First-principles data

## 3R-zirconium dichloride (R3m)
PBEsol, with HSE06's band energies results
remark: not converged
ambipolar mobility: 170 cm²/(V s)

## Sc3GeTe2 (R-3m)
r²SCAN results
ratio of the second-greatest to the greatest of the three principal plasma energies: 1
share of sunlight that a flat surface absorbs: 59 %
transmittance of daylight through a film 10 nm thick: 39 %
plasmonic quality −ε1/ε2 at 633 nm: 0.00
reflectance at 633 nm: 42 %
contrast of the reflectance between polarisations at 633 nm: 17 points

## BiMg2VO6 (Cmcm)
r2SCAN+rVV10 results
net magnetic moment: 0.00 μB per atom

## Sr2AuN(011) surface (Cmcm)
r²SCAN results
surface energy: 0.61 J/m²